Computed values

Within HSE06 on r2SCAN geometries, Ru interstitial in a-Hf2Si2O5N2 (0 charge state, average over supercells) (remark: not checked against measurements; a learned potential made the glass) is found to have an energy barrier to migrate 10 Å from the most stable site of 2.74 eV.
the gas-phase dissociation Ru(C2H4)(CO)2 → Ru(C2H4)(CO) + CO was studied in r2SCAN-D4//ωB97X-D3(BJ) (remark: not checked against measurements; a ground state's spin is unsure), where its BDE(0 K) equals 2.19 eV.
An O atom (bonded to 2 In and 1 Zn; 2.47 Å from the defect) at an O vacancy holding one H (charge -1; as H on metal; the missing O was bonded to 3 In and 1 Zn; nearest metals In at 1.7 Å, Zn at 2.0 Å, In at 2.5 Å, In at 2.7 Å and In at 2.8 Å) in a-InGaZnO4 at a low density of 5.53 g/cm³ was studied in r²SCAN (remark: not checked against measurements; a learned potential made the glass; it may ionize in a larger cell; metals trap two of the electrons, and in HSE06 such forms are almost never as stable as charge +1; without the cell's charged background, about 0.2 eV higher per unit of positive charge; with the core hole its sign may differ), where its initial-state chemical shift of the O 1s binding energy from its mean in the defect-free film equals -0.64 eV and its initial-state O 1s core-level binding energy shift relative to the same atom in the defect-free structure equals -0.46 eV.
Within LAK on r2SCAN geometries, an O atom (neighbours Zn at 1.92 Å (which has 4 O), Zn at 1.93 Å (5 O), Zn at 1.99 Å (4 O), Zn at 2.07 Å (4 O); 2.49 Å from the defect) at interstitial H (charge 0; as H on metal; nearest metals Zn at 1.7 Å, Zn at 2.4 Å, Ga at 2.6 Å, Zn at 2.9 Å and Ga at 3.0 Å) in a-Ga-Zn-O (cation ratio Ga:Zn = 1:1) (remark: a learned potential made the glass; this form is never the stable one in HSE06) is found to have an atomic s spin population ρ_s in the PAW sphere of 0.006 electrons and a p-orbital spin population in the atom's PAW sphere of 0.120 electrons.
InGaZnO4:Al (R3m) at a doping concentration of 4.9×10²⁰ cm⁻³ (4% of Zn replaced) (crystal with separate Ga and Zn layers, neutral dopants in a periodic supercell, undoped r2SCAN lattice parameters, without SOC) was studied in r²SCAN (remark: not checked against measurements), where its ε_F − ε_c for rigid undoped-host bands at matched electron concentration equals 0.788 eV and its rigid-band density of states at the Fermi level of the undoped host at the same electron concentration equals 1.1e+21 per eV per cm³.
Si substitutional at the S site of freestanding single-layer 2H-WS2 was studied in HSE06 (remark: such values missed their lab check), where its trap level E_t − E_v (-/2-) equals 2.69 eV, its trap depth E_c − E_t (-/2-) equals -0.33 eV and its ε(-1/-2) vs. vacuum equals -3.43 eV.
a single Ru adatom on W(110) with Co in a quarter of its top layer was studied in transition-state theory on PBEsol (remark: not checked against measurements; the added element's arrangement is assumed), where its adatom hop rate per path along the easy diffusion direction at 25 °C equals 3.1e-05 s⁻¹, its adatom hop rate per path along the easy diffusion direction at 100 °C equals 0.076 s⁻¹, its adatom hop rate per path along the easy diffusion direction at 250 °C equals 560 s⁻¹ and its adatom hop rate per path along the easy diffusion direction at 400 °C equals 79000 s⁻¹.
the reaction of the OH⁻ anion with Ga(OH)2(H2O)–AsH2 (model compound for GaAs) that cleaves the Ga–As linkage in water (microsolvated by 4 additional H2O, c(etchant) = 1 mol/L, bond hydrolysis) was studied in LC-ωPBE-D3(BJ)/SMD//B3LYP-D4 (remark: this method missed its lab check; rough, as its top isn't a saddle; the metal has fewer neighbors than in many solids, so may react far more easily than its film; the metal may hold too few waters; ωB97M-V's barriers on metals are below measured ones), where its activation free energy at 25 °C (largest rise from the reactants or any earlier minimum) equals 80.8 kJ/mol and its log10 of the Eyring rate constant per bond (s⁻¹) at 25 °C and 1 M etchant equals -1.4.
SiOH(ads) → OH(ads) + Si(ads) on the Ru(0001) surface was studied in rev-vdW-DF2, where its r(O···Si) of the scissile bond in the transition structure equals 2.37 Å, its imaginary frequency of the transition state (magnitude, rigid slab) equals 97 1/cm, its net Bader charge on the adsorbate in the activated complex equals 0.08 e and its ZPE correction to the forward barrier equals -0.02 eV.
a regular Si–O bond near the a-SiO2/a-InGaZnO4 interface (model 2) (2.1 Å into the amorphous SiO2 from interface 1, total charge 0, reaction: Si-O + H2O → Si-OH + H-O) was studied in HISS (remark: one path at one site in one model; may include a change elsewhere in the stack; not checked against measurements), where its initial-state energy relative to the isolated neutral site and gas-phase H2O equals 0.02 eV, its energy of the transition state with respect to the neutral site plus free H2O equals 1.71 eV and its final-state energy relative to the isolated neutral site and gas-phase H2O equals 0.62 eV.
Cl scission step SiClOC(CH3)(CHC(CH3)(O))* → SiOC(CH3)(CHC(CH3)(O))* + Cl* on the Si termination of CoSi2(111) was studied in rev-vdW-DF2, where its r(Si···Cl) of the scissile bond in the transition structure equals 3.12 Å, its imaginary frequency of the transition state (magnitude, rigid slab) equals 61 1/cm, its net Bader charge on the adsorbate in the activated complex equals -1.76 e and its ZPE correction to the forward barrier equals -0.03 eV.
an unsupported 5-cation-layer (111) slab cleaved from ferroelectric o-Hf0.5Zr0.5O2 (Pca21) (polar axis c, Hf and Zr in alternate planes, with 1 × (O replaced by N on the positive face and O replaced by F on the negative face) per 45 Å² cell) was studied in LDA on r2SCAN+rVV10 geometries (remark: not checked against measurements), where its surface energy γ (mean of both faces, relative to the crystal and free HF and NH3 and H2O at 0 K) equals 1.60 J/m2, its energy relative to the bulk monoclinic (P21/c) phase and free HF and NH3 and H2O at 0 K equals 495.9 meV per cation, its bulk energy of the parent phase with respect to monoclinic P21/c bulk equals 43.3 meV per cation, its energy change from the bare film (per pair of charges put on the faces, taking up HF and NH3 and giving off H2O, negative if favorable) equals 0.041 eV and its E_vac at the face with positive polarisation charge referenced to E_vac at the face with negative polarisation charge equals -0.27 eV.
Within r2SCAN+rVV10, amorphous HfO2 with 5.0 HCl nm⁻² adsorbed on the clean surface (cell area 1.20 nm²) (remark: a rebuilt layer, which a real surface needn't reach; from a provisional projection; one patch of a glass that a learned potential made) is found to have a Cl-Hf ICOHP (avg.), added Cl attached to 2 Hf of -3.18 eV and a ⟨ICOBI⟩(Cl–Hf), added Cl, CN_Hf = 2 of 0.48.
a 4-atom Ir cluster on hydroxylated α-Al2O3(0001), with 15.3 bridging OH per nm² (unreacted with the surface) was studied in GGA-PBEsol (remark: the same calculation in r2SCAN+rVV10 missed its lab check; the flat form isn't level), where its energy of the heaped or upright form less the flat-lying form equals -0.72 eV.
Within r2SCAN ΔSCF on r2SCAN+rVV10 geometries, a C atom (bonded to 3 H and N; one of 6 alike) of intact adsorbed ZrCp(NMe2)3 on bare (100) face of TiN (θ = 0.86 nm⁻²) (remark: not checked against measurements) is found to have a C 1s core-electron binding energy shift ΔCEBE relative to C with 3 H and N as bonded neighbours in ZrCp(NMe2)3 vapour, after adding the work function of the surface without the adsorbate of -1.95 eV, an initial-state part of the C 1s shift (relative to C bonded to 3 H and N in gaseous ZrCp(NMe2)3, after adding the adsorbate-free surface's work function) of 0.33 eV and a final-state (screening) part of the C 1s shift (relative to C bonded to 3 H and N in gaseous ZrCp(NMe2)3, after adding the adsorbate-free surface's work function) of -2.28 eV.
Within PBE0-D3(BJ) on r2SCAN+rVV10 geometries, the reaction C=C + H2O → C(OH)-CH of one molecule with one C=C bond in C96H54 model of a-C:H at 36 at% H (site-averaged over 3 representative bonds) (remark: barely checked against measurements; the glass is a bond-switching model; probably about 0.2 eV too low, to judge by coupled cluster on molecules) is found to have a reaction barrier measured from the free molecule and the empty glass of 2.83 eV and a ΔE‡ relative to the molecule's lowest minimum beside the bond of 2.73 eV.
Within ωB97M-V//ωB97X-D3(BJ), NbF2Cl3⁻(g) → NbF2Cl2(g) + Cl⁻(g) (remark: not checked against measurements) is found to have a reaction energy for dissociation at 0 K of 2.75 eV.
The F–Mg complex (F_{O}–Mg_{Si}) in alpha-quartz silica (charge 0, spin 1/2, about C1 symmetry, nucleus: Mg with 3 O at 1.82 to 1.99 Å and 1 F at 1.95 Å, part of the defect, 1.99 Å from the atom with the most spin) was studied in r2SCAN on HSE06 geometries (remark: HSE06, which gave the structure, may spread the hole too far), where its ²⁵Mg quadrupolar coupling constant C_Q equals -22.9 MHz and its Voronoi spin population of the atom equals -0.008 electrons.
the Ga + Kr system (two neutral atoms in free space) (lowest-lying state found, unrestricted orbitals) was studied in scalar-relativistic r2SCAN, where its N_α − N_β at R = 3.25 Å equals 1.
Hg at the Si position (Hg_{Si}) in zincblende SiGe (ordered alloy, total magnetic moment 1 μB for q = -1 and 0 μB for q = -2) was studied in HISS (remark: such barriers missed their lab check, and real ones can be far lower), where its classical barrier for electron capture at charge state -1 (configuration-coordinate diagram) equals 0.24 eV, its Marcus barrier for electron capture in charge state -1 equals 0.28 eV and its nonradiative hole capture barrier in the Marcus approximation, charge state -2 before capture equals 0.60 eV.
Within r2SCAN on HSE06 geometries, interstitial Rh in diamond cubic Si (Fd-3m) (charge 0, spin 1/2, about C2v symmetry, nucleus: Si with 4 Si at 2.34 to 2.36 Å, 4.84 Å from the atom with the most spin, mean of 2 alike) (remark: sensitive to the k-mesh) is found to have a Voronoi spin population of the atom of 0.000 electrons.
Within LAK on r2SCAN geometries, a Zn atom (bonded to 4 O; to 5 O without the defect; 3.43 Å from the defect) at interstitial H (charge -1; as H on metal; nearest metals In at 2.0 Å, In at 2.1 Å, Zn at 2.4 Å, Zn at 2.6 Å and Zn at 2.7 Å) in amorphous In-Zn oxide (In:Zn = 1:3) (remark: such values missed their lab check; a learned potential made the glass; usually not the lowest form at this charge) is found to have a ⁶⁷Zn quadrupole coupling C_Q (eQV_zz/h) of -11.3 MHz.
gaseous InH3(CO) (name: carbonyltrihydridoindium) was studied in ωB97X-D3(BJ), where its In Hirshfeld charge equals 0.34 e, its per-atom H Hirshfeld charge equals -0.15 e and its Hirshfeld charge of the carbonyl ligand equals 0.13 e.
Within scalar-relativistic PBE0, an isolated pair of neutral H and Mn atoms (lowest electronic state found, relative to the separate atoms) (remark: not checked against measurements) is found to have an interaction potential at an internuclear distance of 0.25 Å of 392.6 eV, an interaction potential at an internuclear distance of 0.3 Å of 261.4 eV, an interaction potential at an internuclear distance of 0.35 Å of 178.2 eV, an interaction potential at an internuclear distance of 0.4 Å of 124.2 eV, an interaction potential at an internuclear distance of 0.45 Å of 88.43 eV and an interaction potential at an internuclear distance of 0.5 Å of 64.19 eV.